orthorhombic Pt1 Ru6 V5 (space group Immm)
functional: r2SCAN
NN V–Ru separation: 2.49 angstrom
NN V–Pt separation: 2.70 angstrom

CaZnSn (space group Pnma)
functional: r2SCAN
density of states at the Fermi level with spin-orbit coupling: 0.18 per eV per atom

tetragonal Ag2 K1 S4 Sb1 (space group I-42m)
functional: HSE06
calculated direct band gap: 2.07 eV
calculated Eg^SOC: 1.27 eV
calculated SOC-corrected minimum direct gap: 2.08 eV

tetragonal Ce1 O8 Pa1 Si2 (space group I-4m2)
functional: r2SCAN
cerium site moment: 0.73 μB
protactinium site moment: 0.20 μB

monoclinic Au7 Ca2 Ge2 (space group C2/m)
functional: r2SCAN
DOS at the Fermi level: 0.36 per eV per atom

MgSiTeO6 (space group P-31c)
functional: r2SCAN
distance to the convex hull: 49 meV atom⁻¹
energy of cohesion: 5.00 eV per atom
ρ: 4.97 g/cc
E_form (SOC): -2.133 eV per atom

Rb2Pu2TiS6 (space group C2/m)
functional: HSE06
calculated direct band gap: 1.42 eV

C14H10CuI2O5 (space group P-1)
functional: r2SCAN+rVV10
NN H–O separation: 0.97 angstrom
NN H–C separation: 1.08 angstrom
NN C–O separation: 1.26 angstrom
C–C nearest-neighbor distance: 1.38 angstrom
NN Cu–O separation: 1.95 angstrom
NN C–I separation: 2.10 angstrom

monoclinic Nb1 O2 (space group P21/c)
functional: HSE06
calculated energy band gap: 0.76 eV
measured: Nb1 O2 (I41/a): band gap = 0.88 eV

Lu2Co3Si5 (space group C2/c)
functional: r2SCAN
mean Bader atomic volume of lutetium: 13.3 Å^3
mean Bader atomic volume of cobalt: 13.9 Å^3
mean Bader atomic volume of silicon: 14.5 Å^3

wurtzite-stannite Cu2MnGeSe4
functional: r2SCAN
number of electrons in occupied 4p states per Ge atom: 2.2
number of electrons in occupied 4p states per Se atom: 4.7
band center ε_4p − E_VBM of occupied Se states: -3.71 eV

hexagonal La1 Ni2 (space group P6/mmm)
functional: r2SCAN
C11: 145 GPa
C12: 89.6 GPa
C13: 63.6 GPa
C33: 117 GPa
C44: 23.7 GPa

orthorhombic Ru1 Ta4 W3 (space group Pmmm)
functional: r2SCAN
absorptive part of the interband relative permittivity at 3 eV: 18
absorptive part of the interband relative permittivity at 5 eV: 18

orthorhombic Cs2 F7 Pu2 (space group Cmmm)
functional: r2SCAN
net spin moment: 1.00 μB/atom

Nb6V2W (space group P-1)
functional: r2SCAN
number of electrons in occupied 4d states per Nb atom: 4.3
Nb 4d-band center vs. EF (occupied states): -1.81 eV
number of electrons in occupied 3d states per V atom: 3.8
V 3d-band center vs. EF (occupied states): -1.42 eV
number of electrons in occupied 5d states per W atom: 4.9
W 5d-band center vs. EF (occupied states): -2.09 eV

γ-TiH (space group P42/mmc)
functional: r2SCAN
mean Bader atomic volume of titanium: 13.5 Å^3
mean Bader atomic volume of hydrogen: 6.2 Å^3

monoclinic C1 I1 Y1 (space group C2/m)
functional: r2SCAN+rVV10
L* (CIELAB colour): 55
color coordinate a*: 16
b*: 4
colour coordinate C* (CIELAB): 17

Rh2NiAl (space group P4/mmm)
functional: r2SCAN
Vzz(Rh): 0.51 ×10²¹ V/m²
Rh quadrupolar asymmetry parameter ηQ: 0.32
Vzz(Ni): 2.58 ×10²¹ V/m²
Ni quadrupolar asymmetry parameter ηQ: 0.00
magnitude of CQ(Ni): 10.1 MHz
highest ν_NQR(Ni): 5.06 MHz

monoclinic Bi2 O13 P4 (space group C2/c)
functional: r2SCAN
me* along c: 0.87 mₑ
electron effective mass along [010]: 1.4 mₑ
electron effective mass m* parallel to the reciprocal axis a*: 7.2 mₑ

orthorhombic B1 Ga1 O4 Pb1 (space group Pnma)
functional: r2SCAN + spin-orbit coupling
SOC-induced valence-band spin splitting: 0.00 meV
spin-splitting coefficient αVB: 0.00 eV Å
spin splitting ΔCB: 0.00 meV
spin-splitting coefficient α for conduction electrons: 0.00 eV Å

orthorhombic Ba1 Ca3 (space group Pmmm)
functional: r2SCAN
atomic volume: 48.3 Å³ per atom

monoclinic Mg1 Ni2 O4 (space group Cm)
functional: r2SCAN+U
fully spin-polarised energy range at the top of the valence band: 1.11 eV
opposite-spin conduction band edge above the CBM: 0.31 eV

rhombohedral Mn4 Pt1 Rh3 (space group R-3m)
functional: r2SCAN
net spin moment: 0.00 μB/atom

In2Nb3Cl9 (space group C2/m)
functional: r2SCAN + spin-orbit coupling
SOC-induced valence-band spin splitting: 0.00 meV
spin-splitting coefficient αVB: 0.00 eV Å
spin splitting ΔCB: 0.00 meV
spin-splitting coefficient α for conduction electrons: 0.00 eV Å